Computed values

tetragonal LaZr2Ir2 [I4/mmm], (100) surface, 9.0 Å film by BEEF-vdW -> electronic density of states near the Fermi level (within about 0.2 eV) 1.250 states/eV per atom
rhombohedral ordered Ga0.25Al0.75As [R3m], Pb_Al center (site 4 of 6), 1 in 18 by r²SCAN+rVV10 -> computed HOMO-LUMO gap 0.000 eV
hexagonal SrGa5 [P6/mmm], (10-10) surface, 11.8 Å film by HSE06 -> computed E_gap 0.00 eV
Cd3HgTe4 [P3m1], (11-20) surface, 6.9 Å film by HSE06 -> computed Eg^dir 2.299 eV [experimental value: Cd0.75Hg0.25Te (alloy, F-43m): optical gap 1.15 eV (film, electrodeposited as x = 0.72, annealed at 300 C with Hg loss, optical absorption)]
tetragonal ZrTa2N [P4/nmm], (100) surface, 8.2 Å film by BEEF-vdW (remark: doubtful: it includes the strain energy of another functional's geometry) -> γ_surf 2.60 J m-2
tetragonal BaNb5O8 [P4/m], Ar_i (q = 0) center, 28-atom cell, from the pure elements by r²SCAN+D3(BJ)-ATM (remark: doubtful: it includes the strain energy of another functional's geometry) -> defect formation energy 6.90 eV
monoclinic Al6AsSb5 [Cm], Sb_Al (q = 0) center (site 3 of 6), 48-atom cell, from the pure elements by LDA (remark: doubtful: it includes the strain energy of another functional's geometry) -> defect formation energy 1.70 eV
tetragonal Rb3AuBr2 [I4/mmm], Na_Rb center (next to 4 Au and 2 Br), 1 in 15 by r2SCAN -> substitution energy E_sub 0.56 eV